When vanadium-site Ga in MgVO3 [Cmcm, No. 63] (1 in every 6 substituted) is calculated with DFT-PBEsol, the substitution energy E_sub is 2.08 eV.